Computed values

According to r2SCAN+rVV10, a surface Rh atom (bonded to 9 Rh, and to Cl and Si of the adsorbate; 0.1 Å above the adsorbate-free surface's top heavy atom; one of 2 alike) beside reacted Si2Cl6 (split into 2 × Cl2Si (on Rh) and 2 × Cl (on Rh)) on bare (111)-oriented rhodium surface (coverage 1.01 per nm²) (remark: other products may be lower) has a Rh-Rh bond length (min) of 2.64 Å, a longest Rh–Rh bond length of 2.73 Å, a bond length between surface Rh and adsorbate Cl of 2.58 Å and a bond length between surface Rh and adsorbate Si of 2.84 Å.